Compound; Symmetry; Case; Theory; Computed maximum bandgap in the neighbourhood of the Fermi energy [eV]; Computed energy of the lowest unoccupied state relative to the highest occupied state [eV]
InGa₂AlP₄; Pmm2, no. 25; -; HSE06 hybrid DFT; 2.224; 2.224
CdI₂; -; mercury dopant on a cadmium site in a sheet, 1 in every 16 substituted; r2SCAN meta-GGA; 2.251; 2.251